Computed values

crystal  system  functional  remark  result
bare Rh(111)  F atom (bonded to C; one of 6 alike) of intact adsorbed hexafluoroacetylacetone (enol), coverage 1.01 per nm²  RPBE ΔSCF on r²SCAN+rVV10 geometries  not checked against measurements  core-level F 1s binding-energy shift (relative to F bonded to C in gaseous Hhfac, a mean over 6 such atoms, after adding the adsorbate-free surface's work function) -2.38 eV
bare monoclinic HfO2(001)  F atom (in F3Si; bonded to Si, and to Hf of the surface) of reacted SiF4 (split into F3Si (on Hf and O) and F (on Hf)), coverage 0.95 per nm²  HSE06 ΔSCF on r²SCAN+rVV10 geometries  not checked against measurements; the surface is metastable, as it has a lower form; other products may be lower  F 1s binding energy minus that of F bonded to Si in gaseous SiF4 -0.56 eV
(10-10)-oriented AlN whose outermost Al atoms each carry one OH and whose outermost N atoms each carry one H  F atom (in F5W; bonded to W; one of 5 alike) of the adsorbed product of the step O-H* + WF6 → O-WF5* + HF, coverage 1.08 per nm²  r²SCAN ΔSCF on r²SCAN+rVV10 geometries  not checked against measurements; the surface is metastable, as it has a lower form; the product may have lower forms  F 1s binding energy minus that of F bonded to W in gaseous WF6 -2.47 eV; initial-state component of the F 1s binding energy shift with respect to F bound to W in gaseous WF6 -1.20 eV; final-state contribution to the F 1s core-level shift relative to F bonded to W in gas-phase WF6 -1.27 eV
bare, distorted (100) surface of cubic TaN  F atom (bonded to C; one of 3 alike) of intact adsorbed CF3COOH, coverage 0.65 per nm²  RPBE ΔSCF on r²SCAN+rVV10 geometries  not checked against measurements; the thin slab distorts; the surface is metastable, as it has a lower form; the slab is probably too thin, so it may be 0.4 eV off  ΔBE(F 1s) vs. F bonded to C in CF3COOH(g) (adsorbate-free surface work function Φ added) -3.18 eV
monoclinic ZrO2  La substituting for Zr adjacent to F at an interstitial site, charge -2, atom: F with 3 Zr at 2.25 to 2.81 Å, 8 O at 2.38 to 2.87 Å and 1 La at 2.48 Å, part of the defect  r²SCAN ΔSCF  such values missed their lab check, which had only other elements  F 1s core-level shift with respect to F_O in the +1 charge state -1.87 eV; initial-state term of ΔEB(F 1s) (reference: F on the O site, defect charge +1) -1.71 eV; final-state screening term in ΔEB(F 1s) relative to F_O(q = +1) -0.16 eV
bare GaN(10-10)  F atom (bonded to C; F-C 1.36 Å; one of 2 alike) of intact adsorbed hexafluorobutadiene, coverage 1.01 per nm²  r²SCAN ΔSCF on r²SCAN+rVV10 geometries  not checked against measurements  shift in F 1s binding energy relative to F–C in gaseous C4F6 at 1.35 Å bond length -3.08 eV; initial-state part of the F 1s shift (relative to F bonded to C in gaseous C4F6, F-C 1.35 Å) -1.54 eV; final-state (screening) part of the F 1s shift (relative to F bonded to C in gaseous C4F6, F-C 1.35 Å) -1.54 eV
Si(100)-(2×1), with one NH2 and one H on each dimer, and every NH2 on the same side of the row  F atom (in F4S, which has no bond to the surface; bonded to S; accepting an H bond from N; one of 2 alike) of reacted SF6 (split into F4S (with no bond to the surface) and 2 × F (on Si)), coverage 0.85 per nm²  r²SCAN ΔSCF on r²SCAN+rVV10 geometries  not checked against measurements; other products may be lower  F 1s binding energy minus that of F bonded to S in gaseous SF6 -4.55 eV; initial-state component of the F 1s binding energy shift with respect to F bound to S in gaseous SF6 -2.25 eV; final-state contribution to the F 1s core-level shift relative to F bonded to S in gas-phase SF6 -2.30 eV
(100)-oriented Si0.5Ge0.5 with a bare surface (tilted dimers, p(2×2) superstructure)  F atom (bonded to Si of the surface) of reacted NF3 (split into FN (on Ge and Si), F (on Si) and F (on Ge)), coverage 0.82 per nm²  PBEsol ΔSCF on r²SCAN+rVV10 geometries  not checked against measurements; one random arrangement of the alloy; other products may be lower  F 1s binding energy minus that of F bonded to N in gaseous NF3 -4.51 eV
α-quartz SiO2(0001) with 9.7 geminal silanols per nm²  F atom (bonded to Si; one of 2 alike) of intact adsorbed SiF2, coverage 0.70 per nm²  r²SCAN ΔSCF on r²SCAN+rVV10 geometries  not checked against measurements  F 1s binding energy minus that of F bonded to Si in gaseous SiF2 -1.93 eV; initial-state component of the F 1s binding energy shift with respect to F bound to Si in gaseous SiF2 -0.86 eV; final-state contribution to the F 1s core-level shift relative to F bonded to Si in gas-phase SiF2 -1.07 eV